Calculated properties

compound & space group & method & mixing energy relative to In$_3$GaN$_4$ and Al$_3$GaN$_4$ in the I$\bar{4}$2m structure [meV/atom] \\
\hline
ordered Al$_{0.25}$In$_{0.5}$Ga$_{0.25}$N & I$\bar{4}$, no. 82 & vdW-DF3-opt1 & 4.767 \\